Simulation summary

Calculations on interstitial Zn at the Ga core of the 30° Shockley partial in cubic gallium arsenide (GaAs) [F4̄3m] (Burgers vector 1/6⟨112⟩, line along ⟨110⟩, glide plane (111), core structure: glide set, with its core atoms paired along the line, one defect per 16.0 Å of line) with r2SCAN (remark: not checked against measurements) yield a transition level above the bulk valence band (+2/0, in the bulk) of 0.55 eV.
Calculations on Fe on Si's site at the 90° Shockley partial in cubic Si [Fd3̄m] (Burgers vector 1/6⟨112⟩, line along ⟨110⟩, glide plane (111), core structure: glide set, with the double-period reconstruction, one defect per 15.4 Å of line) with r2SCAN (remark: not checked against measurements) yield a transition level above the bulk valence band (0/-1, at the core) of 0.37 eV, a transition level above the bulk valence band (+1/0, in the bulk) of 0.07 eV and a transition level above the bulk valence band (0/-1, in the bulk) of 0.34 eV.
Calculations on the Si vacancy at the Si core of the basal 90° Shockley partial in hexagonal SiC [P6₃mc] (4H polytype, Burgers vector 1/3⟨1-100⟩, line along ⟨11-20⟩, glide plane (0001), core structure: glide set, with the single-period reconstruction, one defect per 12.3 Å of line) with r2SCAN (remark: not checked against measurements; a neighbour fills the vacancy at the core or in the bulk) yield a transition level above the bulk valence band (-2/-3, in the bulk) of 2.33 eV.